Computed values

| Compound | Space group | System | Functional | Remark | Calculated band gap [eV] |
|---|---|---|---|---|---|
| TiWGeSi₃ | P4mm, #99 | - | r2SCAN+SOC | - | 0.00 |
| Ga₅AlN₂As₄ | P3m1, #156 | - | DFT (PBEsol) | - | 0.00 |
| Ca₂SnGeAs₄ | I4̄, #82 | - | r2SCAN+rVV10+SOC | - | 0.94 |
| Sr₂K₂AsPO₈ | Amm2, #38 | - | HSE06 hybrid DFT | - | 5.88 |
| Y2ScInN4 | P4/mmm | -1.5% biaxial strain in the (001) plane, other dimensions held | M06-2X | - | 4.19 |
| MnGa₂S₂O₂ | C2, #5 | - | M05-2X | not the ground state | 5.39 |
| Ca3SSe2 | P-3m1 | - | DFT (PBEsol) | - | 1.88 |
| BaSrZr₂O₆ (barium strontium zirconium oxide) | I4̄2m, #121 | - | HSE06 hybrid DFT | - | 5.05 |